Calculated properties

Q: What does PET-MAD-S 1.6 (machine-learned potential) give for AuCa3Ge2In3 in P-62m, no. 189?
A: The formation enthalpy is -0.7 eV atom⁻¹.